compound, symmetry, case, functional, "theoretical direct gap Eg,dir [eV]"
Au6GaAlF12, R-3m, at 5 GPa, HSE06@PBE, 1.213